As measured, unstrained Sc2O3 (cubic, Ia-3) has a band gap of 6.0 eV. According to PBE, scandia (Fdd2) (at the lattice parameters of Au2O3) has a calculated bandgap of 3.80 eV.
As measured, HfO2 (phase not stated) has a band gap of 6.0 eV (gate oxide). At the r2SCAN level, hafnia (P42/nmc) (+3% strain applied along the [001] axis) shows a calculated bandgap of 4.94 eV.
According to LDA, Zr9Nb (P-6m2) (under 10 GPa) has a calculated bandgap of 0.00 eV.
At the LAK level, Na2TiWO6 (P4/mmm) shows a calculated bandgap of 0.00 eV.
According to HSE06@PBE, GaNbO4 (Pmc21) has a calculated bandgap of 4.32 eV.
In the lab, SnCl2 (Pnma) shows a band gap of 3.9 eV. According to rev-vdW-DF2, cotunnite-type tin(II) chloride has a calculated bandgap of 3.06 eV.
At the PBE level, Na2GaBC2 (P-6m2) shows a calculated bandgap of 0.00 eV.
When unstrained HfSiO4 (amorphous) is measured, the band gap is 6.0 eV. According to HSE06, HfSiO4 (F-43m) (on the lattice of TiSiO4) has a calculated bandgap of 6.51 eV.
At the PBE level, MoSn3S8 (R-3m) ((11-20) plane strained biaxially by -3.6%) shows a calculated bandgap of 0.00 eV.
At the r2SCAN+SOC level, ZrWSiN (R3m) (under 10 GPa) shows a calculated bandgap of 0.00 eV.
According to PBE+D3(BJ), ordered Zn0.75Hg0.25S0.5Se0.5 (Pmm2) (at the lattice parameters of Cd3HgS2Se2) (remark: doubtful: the gap is so narrow that the bands may be crossed or inverted) has a calculated bandgap of 0.14 eV.
At the HSEsol level, Na3Cu5O4 (Cm) shows a calculated bandgap of 2.24 eV.